First-principles data

[rev-vdW-DF2] HF adsorbed on Mo(110) precovered with 11.6 C per nm², 1.12 nm² cell (remark: the surface itself rearranges; the layer rearranges into a lower form than its reference; an adsorbed state may be short-lived; the search may have missed a lower arrangement of the layer; may include a further rebuilding of the surface): closest F(ads)–Mo(surf) contact = 2.36 Å, length of the F–H bond in the adsorbed state = 0.99 Å